Within HISS, near-interface oxygen vacancy in a-Al2O3/a-In3GaZn2O8 (5.2 Å into the amorphous Al2O3 from interface 2, at a site bonded to 3 Al) (remark: one site in one model; one charge is only metastable; the defect moves or rebonds away from this site; a lower structure may be missing; the same calculation in HSE06 missed its lab check) is found to have a transition level above valence band of amorphous In3GaZn2O8 (+2/+1) of 6.06 eV and a transition level above valence band of amorphous In3GaZn2O8 (+2/0) of 4.72 eV.
oxygen vacancy with incorporated sulfur near the interface between amorphous HfO2 and the amorphous In3GaZn2O8 beneath it (0.5 Å into the amorphous In3GaZn2O8 from interface 1) was studied in DFT-r2SCAN (remark: one site in one model; one charge is only metastable; the glass itself may hold the carrier; the same calculation in HSE06 missed its lab check), where its transition level above valence band of amorphous In3GaZn2O8 (+1/0) equals -0.27 eV.